First-principles data

Li₂BaSrH₆ (P4/mmm); DFT-PBE; formation energy per atom: -0.51 eV per atom